First-principles data

Crystal & Space group & Case & Method & Remark & Result \\
\hline
diamond cubic Si & Fd-3m, cubic & interstitial technetium, charge -1, spin 1, about Td symmetry, nucleus: Si with 4 Si at 2.31 to 2.38 Å and 1 Tc at 2.46 Å, 2.46 Å from the atom with the most spin, mean of 4 alike & DD-PBE0 on HSE06 geometries & sensitive to the k-mesh & Voronoi spin population of the atom 0.139 electrons \\
β-Si$_3$N$_4$ & - & arsenic on the nitrogen site, charge -3, spin 1/2, on the N site with 3 Si at a mean 1.74 Å, about C1 symmetry, nucleus: Si with 3 N at 1.78 to 1.84 Å and 1 As at 2.33 Å, 2.33 Å from the atom with the most spin & DD-PBE0 on HSE06 geometries & this charge is never the stable one & Voronoi spin population of the atom 0.167 electrons \\
4H-SiC & - & interstitial tantalum, 4H polytype, charge 0, spin 1/2, about C3v symmetry, nucleus: Si with 4 C at 1.86 to 2.00 Å and 1 Ta at 2.47 Å, 2.47 Å from the atom with the most spin, mean of 3 alike & DFT-HSE06 & - & Voronoi spin population of the atom 0.047 electrons; p contribution to the site's PAW-sphere spin magnetisation 0.002 electrons; d-orbital spin population in the atom's PAW sphere 0.009 electrons \\
alpha-quartz SiO2 & P3221 & P on Si's site next to interstitial F, charge +1, spin 1/2, about C1 symmetry, nucleus: Si with 4 O at 1.62 to 1.88 Å and 1 F at 1.64 Å, 1.88 Å from the atom with the most spin & PBEsol on HSE06 geometries & HSE06, which gave the structure, may spread the hole too far & Voronoi spin population of the atom -0.009 electrons \\